- gaseous TaF3, 10 Pa in 100 Pa of N2: unimolecular rate theory on CCSD(T)//PBE0-D3(BJ) (remark: the same calculation in ωB97M-V missed its lab check on main-group rates; the fastest channel needs a change of spin, so may be far slower; a ground state's spin is unsure) log₁₀ k_uni,tot (s⁻¹), upper bound for one-step decomposition at T = 100 °C -73.6, log₁₀ k_uni,tot (s⁻¹), upper bound for one-step decomposition at T = 200 °C -55.2, log₁₀ k_uni,tot (s⁻¹), upper bound for one-step decomposition at T = 300 °C -43.3, log₁₀ k_uni,tot (s⁻¹), upper bound for one-step decomposition at T = 400 °C -35.0
- 4H-silicon carbide (space group P6_3mc), (P_Si + P_C) complex, in its lowest form at each charge: DD-r²SCAN (remark: the pair may not be bound; not checked against measurements) (2+/0) defect level above the top of the valence band 2.61 eV, rate of change with pressure of ET − EV for the (+2/0) level 5 meV/GPa, pressure dependence of the (+2/0) level depth below EC, d(EC − ET)/dP -2 meV/GPa
- sapphire (aluminum oxide), W_i: HSE06 (remark: a lower state may be missing; spin-orbit coupling matters here, and is left out; less sure for a partly filled d or f shell; the host's gap may be too narrow; the guest may have taken a host atom's site; this method missed its lab check) (5+/4+) defect level above the top of the valence band 1.90 eV, (5+/4+) defect level below the bottom of the conduction band 6.21 eV, (4+/3+) defect level above the top of the valence band 3.08 eV, (4+/3+) defect level below the bottom of the conduction band 5.03 eV, (3+/2+) defect level above the top of the valence band 4.62 eV, (3+/2+) defect level below the bottom of the conduction band 3.49 eV
- wurtzite-structure Al0.75Sc0.25N containing 8.33 at.% calcium and 8.33 at.% hafnium relative to total cations, stress-free, one quasi-random Al28Sc12Hf4Ca4N48 cell, single domain: HSE06 (remark: not checked against measurements) C11 278 GPa, C12 144 GPa, C13 129 GPa, C33 188 GPa, C44 96 GPa
- Si dangling bond (backed by three Si) with added OH near the interface of HfO2 on Si(001), 0.7 Å into the Si from interface 2, the lower (001) face of Si against HfO2: HSE06 (remark: one site in one model; the site was built around H, so may be tight; a lower structure may be missing; the passivant also bonds to other atoms; a nearby site is lower; a lower state of another sort isn't counted; not checked against measurements) Eb (positive if bound) relative to an isolated OH radical at fixed charge 0 5.51 eV, binding energy (positive if bound) relative to a free OH radical (Fermi level at the VBM of Si) 5.51 eV, binding energy (positive if bound) relative to a free OH radical (Fermi level at mid-gap of Si) 5.00 eV, binding energy (positive if bound) relative to a free OH radical (Fermi level at the CBM of Si) 4.44 eV
- In-Ga-Zn oxide (amorphous, 1:2:1 metal atomic ratio), O atom (bonded to 2 Ga and 2 Zn at 1.81 to 2.33 Å), defect-free, quenched sample 1: LAK on r²SCAN geometries (remark: such values missed their lab check; a learned potential made the glass) ¹⁷O C_Q 2.78 MHz
- aqueous cleavage of the Si-H bond of Si(OH)-H on an edge of a ten-atom cage cut from silicon and capped with H, as on a (100) face (a cluster model of silicon) by water, 3 further explicit waters, in pure water, associative path: r²SCAN-D4/SMD//B3LYP-D4 (remark: this method missed its lab check; the change with temperature is unreliable) log10 of the Eyring rate constant per bond (s⁻¹) in pure water at 80 °C -1.2, log10 of the Eyring rate constant per bond (s⁻¹) in pure water at 160 °C -0.3
- a-InGaZnO4 (cooling rate 270 K/ps), O atom (bonded to 1 In, 1 Ga and 2 Zn; 2.49 Å from the defect) at an O vacancy holding one H (charge +1; as H on metal; the missing O was bonded to 2 In and 2 Ga; nearest metals Ga at 1.8 Å, In at 2.1 Å, Ga at 2.3 Å, In at 2.5 Å and In at 3.6 Å): r²SCAN (remark: such values missed their lab check; a learned potential made the glass) ¹⁷O C_Q 4.54 MHz, asymmetry ηQ of the quadrupole coupling tensor 0.89
- Ta(CH3O)2* dissociation to Ta(CH3O)* + CH3O* on Al3Ta(110)-Al: rev-vdW-DF2 (remark: this method puts whole depositions too far uphill) energy change of the surface reaction, each species adsorbed on its own 0.27 eV
- HfO2:In (Pca2₁, 12.5% cation-site substitution, 3.12% of O sites vacant for charge balance), stress-free, one quasi-random Hf28In4O62 cell, uniform polarization reversal through the tetragonal structure: PBEsol (remark: not checked against measurements; the tetragonal structure is no minimum here, so the path may pass by others) ferroelectric switching barrier 61.5 meV per formula unit, E_reversed − E_initial (dopants fixed in place) 33.7 meV per formula unit, ½ΔP on switching, c-axis component 43.1 μC cm⁻²
- a-SiO2 with OH coverage of 4.1 nm⁻², Hf atom (in C3H8HfN; bonded to N, and to 4 O of the surface) of the adsorbed product of the step O-H* + (O)2Hf(NEtMe)2* → (O)3Hf(NEtMe)* + HNEtMe (earlier: Hf(NEtMe)4 binds at O-H and loses NEtMe as HNEtMe, then the grafted group loses NEtMe as HNEtMe to another O-H), coverage 0.69 per nm²: r²SCAN on r²SCAN+rVV10 geometries (remark: one small patch, and a learned potential made the glass; the surface is metastable, as it has a lower form; the product may have lower forms) ground-state partial charge on Hf from Bader analysis 2.54 e, net Bader charge of the core-ionized hafnium atom, core-hole charge included 2.64 e, extra electrons in the adsorbate's Bader volumes with the core hole relative to the ground state (overestimate of charge transfer) 0.52
- WCl5 + H → WCl4 + HCl reaction with all species adsorbed on W(110): rev-vdW-DF2 (remark: this method puts whole depositions too far uphill) energy change of the surface reaction, each species adsorbed on its own 1.51 eV
- adsorbed layer of F atoms on Al/Ir-terminated IrAl(110), 1.02 nm² cell: rev-vdW-DF2 (remark: not checked against measurements; the surface itself rearranges) average formation energy per adsorbate with respect to F2 gas, 3.9 adsorbates/nm² -3.45 eV, average formation energy per adsorbate with respect to F2 gas, 5.9 adsorbates/nm² -3.45 eV, average formation energy per adsorbate with respect to F2 gas, 7.8 adsorbates/nm² -3.43 eV, average formation energy per adsorbate with respect to F2 gas, 9.8 adsorbates/nm² -3.43 eV
- Cu2O (bulk) (space group Pn-3m), etch reaction 1/2 Cu2O(s) + CH3OH(g) → Cu(OCH3)(g) + 0.5 H2O(g): HSE06-D3(BJ)//r²SCAN+rVV10 (remark: only r2SCAN+rVV10 has a lab check's verdict) energy change of the overall reaction per etched atom 3.05 eV
- Ir + Au system (two neutral atoms in free space), lowest electronic state found, spin-unrestricted: scalar-relativistic r²SCAN expectation value of S² at a separation of 1 Å 2.01, expectation value of S² at a separation of 1.1 Å 2.01, expectation value of S² at a separation of 1.2 Å 2.01, expectation value of S² at a separation of 1.3 Å 2.01, expectation value of S² at a separation of 1.4 Å 2.02, expectation value of S² at a separation of 1.5 Å 2.05
- ZnO (zinc(II) oxide), (H_i + S_O) complex, charge +1, atom: O with 1 H at 0.98 Å and 3 Zn at 2.03 to 2.07 Å, 1.0 Å from the defect: r²SCAN ground-state q_Bader(O) -1.30 e, shift in the QTAIM atomic charge of O from its value in the defect-free crystal -0.03 e